Within DFT (r2SCAN), an isolated Fe impurity in Ti5Si4 (Pnma) is found to have a ΔH_sol(Fe on Ti site) of 0.09 eV, an E_sol(Fe_Ti) at the solubility limit of 0.45 eV and a Fe_Ti defect relaxation volume ΔV_rel of -6.6 Å^3.